Simulation summary

| compound | space group | case | functional | work function [eV] |
|---|---|---|---|---|
| lithium barium gallium phosphide LiBaGaP2 | I-4m2 | (100) face, 6.0 Å thick layer | PBE+D3 | 3.91 |
| ZrTa2C3 | Immm | (010) surface, 6.8 Å film | r2SCAN | 3.30 |
| InBPAs | P3m1 | (11-20) face, 5.6 Å thick layer | PBEsol | 4.96 |
| Ti2CSi | Pmn2_1 | (100) face, 6.0 Å thick layer | r2SCAN+rVV10 | 3.96 |